The reaction Ru(dmbd)(CO)3 → Ru(dmbd)(CO)2* + CO (Ru(dmbd)(CO)3 = tricarbonyl(2,3-dimethylbutadiene)ruthenium) at a full inhibitor layer of bis(dimethylamino)dimethylsilane (bound by SiMe2(NMe2)2 + H* → SiC4H12N* + C2H7N; 0.7 per nm²) on SiOCH, modeled as methylated amorphous SiO₂ with 2.8 Si-CH₃ and 1.4 OH per nm² (supercell area 1.45 nm², p_gas = 10 Pa) was studied in transition-state theory on rev-vdW-DF2//r2SCAN+rVV10 (remark: not checked against measurements; a spectator ligand has slipped on or left its metal; from a constrained structure, not a true saddle; one patch of a glass that a learned potential made; the constraint may raise the top; the slab may have a lower form; the true top may be higher; with estimated vibrations), where its log10 of the net rate per site in s⁻¹ at 150 °C, for this reaction in the absence of competing ones equals -31.0, its log10 of the net rate per site in s⁻¹ at 250 °C, for this reaction in the absence of competing ones equals -25.4 and its log10 of the net rate per site in s⁻¹ at 350 °C, for this reaction in the absence of competing ones equals -21.5.